Calculated properties

| Compound | Case | Functional | Remark | Result |
|---|---|---|---|---|
| a-InZnO (In:Zn = 1:3) | nearest metal to an H on metal at an O vacancy holding one H (charge +1) | HSE06 on r2SCAN geometries | such values missed their lab check; a learned potential made the glass; some sites aren't minima in HSE06; some sites include a lasting rearrangement of the glass | mean absolute ⁶⁷Zn NQCC (C_Q) across 20 sites where that atom is Zn 18.1 MHz; smallest absolute ⁶⁷Zn quadrupole coupling constant C_Q among 20 sites occupied by Zn 9.7 MHz; largest absolute ⁶⁷Zn quadrupole coupling constant C_Q among 20 sites occupied by Zn 40.7 MHz; variability (1 SD) in the magnitude of the ⁶⁷Zn QCC (C_Q) across 20 Zn-occupied sites 6.9 MHz |
| amorphous In-Zn oxide (In:Zn = 1:2) | nearest metal to an H on metal at an O vacancy holding two H (charge 0) | DFT (r2SCAN) | such values missed their lab check; a learned potential made the glass; some sites include a lasting rearrangement of the glass | mean absolute ⁶⁷Zn NQCC (C_Q) across 13 sites where that atom is Zn 18.0 MHz; smallest absolute ⁶⁷Zn quadrupole coupling constant C_Q among 13 sites occupied by Zn 8.2 MHz; largest absolute ⁶⁷Zn quadrupole coupling constant C_Q among 13 sites occupied by Zn 29.1 MHz; variability (1 SD) in the magnitude of the ⁶⁷Zn QCC (C_Q) across 13 Zn-occupied sites 5.5 MHz; mean abs(C_Q) of ⁶⁷Zn over 9 sites coordinated by 3 O and 1 H 18.7 MHz; mean abs(C_Q) of ⁶⁷Zn over 3 sites coordinated by 4 O and 1 H 16.6 MHz |
| amorphous Ga-Zn oxide (Ga:Zn = 5:1) | metal atom (of those within 4 Å) whose 1s level changes most at interstitial H (charge +1) | DFT (r2SCAN) | such values missed their lab check; a learned potential made the glass; some sites include a lasting rearrangement of the glass | mean absolute ⁶⁷Zn NQCC (C_Q) across 11 sites where that atom is Zn 26.6 MHz; smallest absolute ⁶⁷Zn quadrupole coupling constant C_Q among 11 sites occupied by Zn 12.0 MHz; largest absolute ⁶⁷Zn quadrupole coupling constant C_Q among 11 sites occupied by Zn 45.7 MHz; variability (1 SD) in the magnitude of the ⁶⁷Zn QCC (C_Q) across 11 Zn-occupied sites 12.5 MHz; mean abs(C_Q) of ⁶⁷Zn over 3 sites coordinated by 3 O 42.2 MHz; mean abs(C_Q) of ⁶⁷Zn over 5 sites coordinated by 4 O 25.2 MHz |